Calculated properties

rev-vdW-DF2 predicts that the elementary step SiH₃F* → SiH₂F* + H* on Si-terminated MoSi₂(101̄1) (hexagonal phase) (remark: the saddle is mainly another motion than the bond's breaking) has a Si-H distance in the transition state (breaking bond) of 1.52 Å, a magnitude of the transition state's imaginary frequency (rigid slab) of 56 cm-1, a net Bader charge on the adsorbate in the transition state of -0.04 e and a zero-point correction to the forward barrier of -0.02 eV.